{"compound": "clean Ge(100)-p(2×2) buckled-dimer surface after addition of 3.1 HCl per nm²", "system": "recoil ejection of GeCl from the surface, single trajectory, recoil energy 6.964 eV, whole GeCl group kicked along the outward surface normal, 3 Ge–Ge bonds to the surface, group's Ge atom 2.03 Å below the topmost atom, 1.28 nm² cell, 0 K", "method": "r²SCAN molecular dynamics", "largest displacement in the slab (as the GeCl comes clear) [Å]": 1.43}